Computed values

Formula  Symmetry  System  Functional  Result
Pd-Rh-In compound PdRhIn₂  Fm-3m  -  DFT (PBEsol)  density of electronic states g(E) within roughly 0.2 eV on either side of the Fermi level 0.523 states/eV per atom; average Fermi velocity 6.598 10⁵ m/s; G_VRH 28.06 GPa; Hill Young's modulus E_H 79.42 GPa; C11 162.1 GPa; C12 153.2 GPa
barium tantalum fluoride BaTa₂F₆  P-31m  -  WC  formation energy from the elements -2.6 eV/atom
C₂Ge₃Pb₅  Cm  -  r2SCAN+rVV10  density of electronic states g(E) within roughly 0.2 eV on either side of the Fermi level 0.126 states/eV per atom
Al₂PSb  R3m  under 2 GPa  revM06  theoretical bandgap energy 2.3 eV
silver zinc lead sulfide Ag₂ZnPbS₄  I-4  -  GAM  volume 26 Å³/atom
Sc-Li-Al compound Sc₃LiAl₂  P4/mmm  -  DFT (PBEsol)  G_VRH 34.15 GPa; Hill Young's modulus E_H 84.72 GPa; C11 81.48 GPa; C12 37.10 GPa; C13 48.00 GPa; C33 62.00 GPa
gallium aluminum antimonide Ga₅AlSb₆  R3  -  r2SCAN-L  theoretical bandgap energy 0.4 eV
Cl₃F  Cmc2₁  under 6 GPa  PBEsol+D3  theoretical minimum direct band gap 1.698 eV
Ti4Ag  I4/mmm  -  SevenNet-l3i5 (machine-learned potential)  C44 37.79 GPa; Voigt-Reuss-Hill Poisson ratio ν_VRH 0.411; longitudinal wave speed c_L in a polycrystal 4.834 km s⁻¹; polycrystalline shear wave velocity 1.875 km s⁻¹; Debye temperature from elastic wave velocities 244.4 K
NiAs-type ScTe  P6₃/mmc  +3% axial strain along [11-20] at fixed cross-section  DFT-LDA  density of electronic states g(E) within roughly 0.2 eV on either side of the Fermi level 0.822 states/eV per atom; E_strained − E_unstrained 7.277 meV/atom; tension-positive uniaxial stress 3.014 GPa
LaPd5P  P4/mmm  -  PET-OMat-S (machine-learned potential)  C44 27.27 GPa; Voigt-Reuss-Hill Poisson ratio ν_VRH 0.367; longitudinal wave speed c_L in a polycrystal 4.187 km s⁻¹; polycrystalline shear wave velocity 1.921 km s⁻¹; Debye temperature from elastic wave velocities 248.2 K
CaGeSi  Imma  -  hybrid DFT (HSE06)  density of electronic states g(E) within roughly 0.2 eV on either side of the Fermi level 0.344 states/eV per atom